DFT results

When monoclinic K4AgAuBi2 [C2/m, No. 12] is calculated with HSE06@PBE, the theoretical E_g is 1.3 eV. We ran MACE-MPA-0 (machine-learned potential) on a monoclinic VCrH(010) slab [Cm, No. 8] (7.2 Å thick) and found that its surface energy γ is 2.8 J/m^2. We ran DFT (LDA) on a sheet of 3R-NbS2 [R3m] (1 layer) and found that its work function Φ is 6.3 eV. When a cubic RbNaTiF6(110) slab [F-43m, No. 216] (9.0 Å thick) is calculated with DFT-PBEsol, the E_vac − E_CBM is 4.2 eV. When a (111) thin film of Mg3Sc (slab thickness of about 8 Å) is calculated with DFT-PBEsol, the D(E) averaged from about 0.2 eV below to about 0.2 eV above E_F is 1.000 states/eV per atom. When a rhombohedral ordered Sr0.5Ca0.5S0.5Te0.5(11-20) slab [R3m, No. 160] (4.4 Å thick) is calculated with PBE0@PBE, the E_vac − E_CBM is 1.8 eV. We ran r²SCAN+rVV10 on a sheet of 3R-WS2 [R3m] (2 layers) (remark: doubtful) and found that its E_vac − E_CBM is 3.9 eV. When orthorhombic Zr2GaBi [Amm2, No. 38] is calculated with PET-OMAD-S (machine-learned potential), the bulk modulus K is 100 GPa. When Se substituting for Sb (next to 2 Ga and 2 In) in In2GaSb3 [Cm] (1 in 15) is calculated with DFT-r2SCAN (remark: doubtful), the energy of substitution is -0.2 eV. When the (10-11) surface of lonsdaleite (C) (H-passivated thin film, t = 16.4 Å) is calculated with DFT-r2SCAN, the IP is 3.0 eV. We ran PET-OMat-S (machine-learned potential) on In5P4Sb [I-4m2] and found that its elastic stiffness coefficient c44 is 34.12 GPa. We ran DFT (LDA) on a tetragonal ordered Ga0.5Al0.5N(110) slab [P4/mmm, No. 123] (14.5 Å thick) and found that its E_vac − E_CBM is 4.1 eV.